Simulation summary

Calculations on the etch step (*Si)2(*SiH)SiF + H2O2(g) → (*Si)(*SiH)SiF(OH) + *Si(OH) (H2O2 breaking the Si-Si back bond) on H-terminated Si(100)-(2×1), one H per dimer atom (surface area of 1.18 nm² per cell) with r2SCAN+rVV10 (remark: not checked against measurements) yield an adsorption energy before reaction (negative if bound) of -0.40 eV and a reaction energy with the separated reactants as the zero of energy of -4.61 eV.
Calculations on the reaction O-MoCl2(OH)2* + H2O → O-MoCl(OH)3* + HCl (co-reactant's ligand exchange; following O-H* + MoCl5 → O-MoCl4* + HCl and then O-MoCl4* + H2O → O-MoCl3(OH)* + HCl and then O-MoCl3(OH)* + H2O → O-MoCl2(OH)2* + HCl; the grafted Mo is bonded to one O of the surface) on alpha-cristobalite SiO2 (101) surface, single silanol coverage 4.9 /nm² (A = 1.63 nm² per surface cell) with HSE06-D3(BJ)//r2SCAN+rVV10 (remark: not checked against measurements) yield an adsorption energy before reaction (negative if bound) of -0.70 eV and a reaction energy from separated reactants to separated products, best site found of 0.20 eV.